DFT results

LDA on PBEsol geometries predicts that randomly placed Ni atoms on Cu sites in Cu (Fm-3m) (25.0 per 100 lattice sites) has a DOS at E_F of 0.48 states/(eV atom).
PBEsol + non-self-consistent spin-orbit coupling on rescaled r2SCAN geometries gives a freestanding 1.83-nm-thick (001)-oriented thin film of zirconium disilicide (Cmcm) (10-layer slab) a DOS at E_F of 0.288 states/(eV atom).
RPBE on rescaled r2SCAN geometries gives a freestanding 0.43-nm-thick (111)-oriented thin film of OsAl (Pm3̄m) (5 atomic planes, top and bottom surfaces terminated by aluminum) (remark: functionals differ widely on its moments) a DOS at E_F of 0.905 states/(eV atom).
LDA on PBEsol geometries predicts that C atoms dispersed at random in the lattice interstices of cobalt monosilicide (P2₁3) (defect-to-lattice-site ratio 12.0:100, initial spin moments aligned parallel) (remark: the interstitials may not be on their most stable site; the lattice partly rebuilt itself on relaxing; a cell changed shape, which a film might not allow; not fully relaxed) has a DOS at E_F of 0.42 states/(eV atom).
LDA on PBEsol geometries gives randomly placed Re atoms on Ta sites in Ta (Im-3m) (12.0 per 100 lattice sites) a DOS at E_F of 0.99 states/(eV atom).
RPBE on rescaled r2SCAN geometries gives a freestanding 1.07-nm-thick (100)-oriented thin film of Al₂Sc (Fd3̄m) (11 atomic planes, top and bottom surfaces terminated by aluminum) a DOS at E_F of 0.789 states/(eV atom).
DFT-r2SCAN gives a suspended 0.47 nm diameter [21̄1̄0]-oriented nanowire of Cu₂Al₃ (P3̄m1) (5 atoms/cell, cell formula Al₃Cu₂) (remark: magnetic here, unlike the bulk, perhaps spuriously; another spin state competes) a DOS at E_F of 0.584 states/(eV atom).
r2SCAN on rescaled PBEsol geometries predicts that a suspended 0.48 nm diameter [100]-oriented nanowire of nickel (Fm3̄m) (6 atoms per unit cell) has a DOS at E_F of 0.363 states/(eV atom).